Compound & Case & Functional & Remark & Result \\
\hline
amorphous InGaZnO4 (cooled at 3 K/ps) & In atom (bonded to 5 O and 1 H; to 6 O without the defect; 1.89 Å from the defect) at an O vacancy holding one H (charge +1; as H on metal; the missing O was bonded to 2 In, 1 Ga and 1 Zn; nearest metals In at 2.1 Å, Zn at 2.2 Å, Ga at 2.2 Å, In at 2.8 Å and Ga at 3.3 Å) & r²SCAN & such values missed their lab check, which had only other elements; a learned potential made the glass; includes a lasting rearrangement of the glass & ¹¹⁵In quadrupolar coupling constant C_Q 116 MHz; quadrupolar asymmetry parameter η$_Q$ 0.56 \\
amorphous In-Zn oxide (In:Zn = 5:1) & In atom (neighbours O at 2.11, 2.13, 2.14, 2.19 and 2.24 Å; H at 1.92 Å; nearest metal In at 3.07 Å; 1.92 Å from the defect) at interstitial H (charge -1; as H on metal; nearest metals In at 1.9 Å, In at 1.9 Å, In at 2.1 Å, In at 3.0 Å and In at 3.2 Å) & r²SCAN & such values missed their lab check, which had only other elements; a learned potential made the glass; usually not the lowest form at this charge & ¹¹⁵In quadrupolar coupling constant C_Q 127 MHz; quadrupolar asymmetry parameter η$_Q$ 0.53 \\
amorphous In-Ga-Zn-O (In:Ga:Zn = 2:2:1) & In atom (bonded to 6 O at 2.13 to 2.24 Å), non-defective cell, melt-quench realization 5 & r2SCAN with semicore states & such values missed their lab check, which had only other elements; a learned potential made the glass & ¹¹⁵In quadrupolar coupling constant C_Q 149 MHz \\
amorphous In-Ga-Zn-O (In:Ga:Zn = 10:1:1) & In atom (bonded to 6 O; 3.23 Å from the defect) at an O vacancy holding one H (charge -1; as H on metal; the missing O was bonded to 3 In and 1 Zn; nearest metals In at 1.7 Å, In at 2.0 Å, In at 2.3 Å, In at 3.5 Å and In at 3.9 Å) & r²SCAN & such values missed their lab check, which had only other elements; a learned potential made the glass; it may ionize in a larger cell; metals trap two of the electrons, and in HSE06 such forms are almost never as stable as charge +1 & ¹¹⁵In quadrupolar coupling constant C_Q -182 MHz; quadrupolar asymmetry parameter η$_Q$ 0.30 \\
amorphous In-Ga-Zn-O (In:Ga:Zn = 4:2:3) & In atom (bonded to 5 O; 2.59 Å from the defect) at interstitial H (charge +1; as a hydroxyl; nearest metals Zn at 2.4 Å, In at 2.5 Å, Zn at 2.5 Å, In at 2.6 Å and In at 2.6 Å) & LAK on r2SCAN geometries & such values missed their lab check, which had only other elements; a learned potential made the glass; the sign means little, as η is near 1 & ¹¹⁵In quadrupolar coupling constant C_Q -196 MHz \\
amorphous In-Ga-Zn-O (In:Ga:Zn = 2:1:1) & In atom (bonded to 6 O and 1 H; to 6 O without the defect; 2.44 Å from the defect) at interstitial H (charge -1; as H on metal; nearest metals Zn at 1.6 Å, In at 2.0 Å, In at 2.4 Å, Zn at 2.8 Å and Ga at 3.7 Å) & r²SCAN & such values missed their lab check, which had only other elements; a learned potential made the glass; usually not the lowest form at this charge; includes a lasting rearrangement of the glass & ¹¹⁵In quadrupolar coupling constant C_Q 211 MHz; quadrupolar asymmetry parameter η$_Q$ 0.70 \\
a-In$_2$O$_3$ & In atom (bonded to 5 O; 2.59 Å from the defect) at an O vacancy holding two H (charge +2; as one H on metal and a hydroxyl; the missing O was bonded to 4 In; nearest metals In at 1.9 Å, In at 2.2 Å, In at 2.3 Å, In at 2.5 Å and In at 3.7 Å) & r²SCAN & such values missed their lab check, which had only other elements; a learned potential made the glass; the sign means little, as η is near 1 & ¹¹⁵In quadrupolar coupling constant C_Q 260 MHz; quadrupolar asymmetry parameter η$_Q$ 0.97 \\
amorphous In-Ga-Zn oxide (In:Ga:Zn = 3:2:1) & In atom (with a share of the trapped electrons; neighbours O at 2.13, 2.16, 2.22 and 2.26 Å; nearest metal In at 2.80 Å; 2.09 Å from the defect) at an O vacancy holding one H (charge -1; as H on metal; the missing O was bonded to 2 In and 2 Ga; nearest metals Ga at 2.0 Å, In at 2.1 Å, In at 2.2 Å, Ga at 2.2 Å and In at 3.5 Å) & r²SCAN & such values missed their lab check, which had only other elements; a learned potential made the glass; metals trap two of the electrons, and in HSE06 such forms are almost never as stable as charge +1 & ¹¹⁵In quadrupolar coupling constant C_Q -291 MHz; quadrupolar asymmetry parameter η$_Q$ 0.60 \\
amorphous In-Ga-Zn-O (In:Ga:Zn = 3:1:1) & In atom (bonded to 5 O; to 6 O without the defect; 3.75 Å from the defect) at an O vacancy holding two H (charge +2; as one H on metal and a hydroxyl; the missing O was bonded to 3 In and 1 Ga; nearest metals Ga at 1.7 Å, In at 2.3 Å, In at 2.6 Å, In at 2.9 Å and In at 3.3 Å) & LAK on r2SCAN geometries & such values missed their lab check, which had only other elements; a learned potential made the glass & ¹¹⁵In quadrupolar coupling constant C_Q 215 MHz \\
amorphous In-Ga-Zn-O (In:Ga:Zn = 3:1:2) & In atom (bonded to 5 O; 3.54 Å from the defect) at interstitial H (charge -1; as a hydroxyl; nearest metals Zn at 2.4 Å, Zn at 2.4 Å, Zn at 2.5 Å, In at 2.8 Å and In at 2.9 Å) & HSE06 on r2SCAN geometries & such values missed their lab check, which had only other elements; a learned potential made the glass; metals trap two of the electrons, and in HSE06 such forms are almost never as stable as charge +1 & ¹¹⁵In quadrupolar coupling constant C_Q 420 MHz \\
amorphous In-Zn oxide (In:Zn = 1:3) & In atom (with a share of the trapped electrons; neighbours O at 2.13, 2.24 and 2.26 Å; nearest metal Zn at 2.66 Å; 2.48 Å from the defect) at interstitial H (charge -1; as a hydroxyl; nearest metals Zn at 2.4 Å, Zn at 2.4 Å, In at 2.5 Å, In at 2.6 Å and Zn at 3.4 Å) & HSE06 on r2SCAN geometries & such values missed their lab check, which had only other elements; a learned potential made the glass; it may ionize in a larger cell; metals trap two of the electrons, and in HSE06 such forms are almost never as stable as charge +1 & ¹¹⁵In quadrupolar coupling constant C_Q -282 MHz; quadrupolar asymmetry parameter η$_Q$ 0.60 \\
non-crystalline In-Ga oxide of metal composition In:Ga = 1:1 & In atom (bonded to 6 O; to 5 O without the defect; 3.09 Å from the defect) at an O vacancy (charge +2; the missing O was bonded to 1 In and 2 Ga; nearest metals Ga at 2.3 Å, Ga at 2.3 Å, Ga at 2.6 Å, Ga at 2.8 Å and In at 3.1 Å) & r²SCAN & such values missed their lab check, which had only other elements; a learned potential made the glass & ¹¹⁵In quadrupolar coupling constant C_Q -402 MHz; quadrupolar asymmetry parameter η$_Q$ 0.64 \\
amorphous In-Ga oxide (In:Ga = 1:2) & In atom (bonded to 5 O; 3.93 Å from the defect) at an O vacancy (charge +2; the missing O was bonded to 1 In and 2 Ga; nearest metals Ga at 2.1 Å, In at 2.1 Å, Ga at 2.2 Å, Ga at 2.6 Å and Ga at 3.4 Å) & HSE06 on r2SCAN geometries & such values missed their lab check, which had only other elements; a learned potential made the glass; includes a lasting rearrangement of the glass & ¹¹⁵In quadrupolar coupling constant C_Q -226 MHz \\
amorphous In-Ga-Zn oxide (In:Ga:Zn = 1:3:6) & In atom (bonded to 5 O at 2.05 to 2.44 Å), defect-free, quenched sample 3 & LAK on r2SCAN geometries & such values missed their lab check, which had only other elements; a learned potential made the glass & ¹¹⁵In quadrupolar coupling constant C_Q -372 MHz \\
amorphous In-Ga-Zn oxide (In:Ga:Zn = 5:1:3) & In atom (bonded to 6 O at 2.13 to 2.27 Å) (the lower in coupling of 2 such), defect-free, quenched sample 2 & r²SCAN & such values missed their lab check, which had only other elements; a learned potential made the glass & ¹¹⁵In quadrupolar coupling constant C_Q -154 MHz; quadrupolar asymmetry parameter η$_Q$ 0.79 \\
amorphous In-Ga-Zn oxide (In:Ga:Zn = 1:1:4) & In atom (bonded to 4 O and 1 H; to 5 O without the defect; 1.83 Å from the defect) at interstitial H (charge -1; as H on metal; nearest metals Zn at 1.7 Å, In at 1.8 Å, Zn at 2.6 Å, Ga at 3.2 Å and Zn at 3.2 Å) & r²SCAN & such values missed their lab check, which had only other elements; a learned potential made the glass; usually not the lowest form at this charge & ¹¹⁵In quadrupolar coupling constant C_Q -360 MHz; quadrupolar asymmetry parameter η$_Q$ 0.59 \\